First-principles data

B-Nb₂O₅, oxygen-site hydrogen (HO), on the 8f site with 2 Nb neighbours at a mean 1.94 Å
functional: DD-RSH-CAM
distance from the H atom to its nearest neighbour, Nb (charge +1): 1.92 Å
displacement of the H atom from the lattice site (charge +1): 0.16 Å
distance from the H atom to its nearest neighbour, Nb (charge 0): 1.93 Å
displacement of the H atom from the lattice site (charge 0): 0.09 Å